{"formula": "Cd4BeTe5", "sg": "I-4", "xc": "r2SCAN", "D_calc [g/cm³]": 5.65, "energy relative to competing phases [meV per atom]": 14, "cohesive energy per atom [eV atom⁻¹]": 2.48}
{"formula": "6H-Ba3InRu2O9(10-11) surface", "xc": "r2SCAN", "remark": "may be polar", "surface formation energy [J/m2]": 0.98}
{"formula": "CaIn2O4 (calcium indium oxide)", "sg": "Pnma, no. 62", "xc": "r2SCAN", "electronic dielectric constant": 4.17, "minimum optical vibrational frequency [cm^-1]": 63, "highest Γ-point phonon frequency including LO–TO splitting [cm^-1]": 660, "Pekar factor 1/ε∞ − 1/ε_0": 0.188}
{"formula": "Ni4Pt7", "sg": "P-1", "xc": "r2SCAN", "formation energy from the elements [eV atom⁻¹]": -0.09}
{"formula": "CdMnSnO4", "sg": "P4122, no. 91", "case": "temperature: 300", "xc": "Boltzmann equation in r²SCAN+U", "remark": "without scattering by spins", "average κ_lat (r2SCAN+U, 300 K) [W/mK]": 7.45, "κ_lat along the lowest-conductivity axis (T = 300 K, BTE, r²SCAN+U) [W/mK]": 7.21, "lattice thermal conductivity anisotropy κ_max/κ_min at 300 K (r2SCAN+U, BTE)": 1.10}
{"formula": "Gd3CuO6", "sg": "P-1", "xc": "r²SCAN+U", "D_calc [g/cm³]": 7.84, "energy relative to competing phases [meV per atom]": 27}
{"formula": "Ca2ScSbO6", "sg": "P21/c, no. 14", "case": "temperature: 300", "xc": "Boltzmann equation in PBEsol", "average lattice thermal conductivity at 300 K from the Boltzmann transport equation (PBEsol) [W/mK]": 6.00, "PBEsol Boltzmann-transport lattice thermal conductivity κl along the lowest-κ direction at 300 K [W/mK]": 5.82, "κL,max/κL,min at 300 K from the PBEsol phonon BTE": 1.09, "average phonon linewidth-to-frequency ratio at 300 K from the Boltzmann transport equation with PBEsol [%]": 2.07, "ratio of off-diagonal to total phonon thermal conductivity at 300 K in a PBEsol BTE calculation [%]": 9.31}
{"formula": "Hf2NbIn", "sg": "Fm-3m, no. 225", "xc": "r2SCAN", "modulus of rigidity [GPa]": 47, "Young's modulus (Y) [GPa]": 126}